{"formula": "Gd2Mn2O7", "sg": "C2/m", "case": "uniaxially strained by -3.6% along [100]", "xc": "PET-OMat-S (machine-learned potential)", "total energy per atom referenced to zero strain [meV atom⁻¹]": 5.362, "applied uniaxial stress (σ > 0 for tension) [GPa]": -3.089}